Computed values

According to rev-vdW-DF2, the Bi_Sb defect (site 4 of 4) in Ga₃Al₅As₄Sb₄ in R3m, rhombohedral (1 of 12 replaced) has a calculated highest occupied to lowest unoccupied eigenvalue gap of 0.000 eV. At the DFT (PBEsol) level, the Mo_La defect (site 1 of 2) in triclinic La₂W₂O₉ (1 of 4 replaced) shows a calculated highest occupied to lowest unoccupied eigenvalue gap of 0.677 eV. At the HSE06 hybrid DFT level, the Ca_Fe[0] defect in CaFeO₂Cl in C2/m, monoclinic (calculated in a cell of 30 atoms) (remark: not the ground state) shows a calculated highest occupied to lowest unoccupied eigenvalue gap of 0.700 eV, a total magnetic moment per cell of 24 Bohr magnetons and a largest on-site spin moment of 4.049 Bohr magnetons. According to SCAN, the Sb_Pb defect (site 2 of 2) in Pb₄Sn₃Se₇ in C2/m, monoclinic (1 of 12 replaced) has a calculated highest occupied to lowest unoccupied eigenvalue gap of 0.000 eV.